First-principles data

Calculations on cubic palladium diselenide ((111)-plane biaxial strain: -1.5%) with DFT (PBE) yield an electronic density of states near the Fermi level (within about 0.4 eV) of 0.559 states/eV per atom, an E_strain of 3.088 meV per atom and a mean biaxial stress (tension positive) of -1.626 GPa.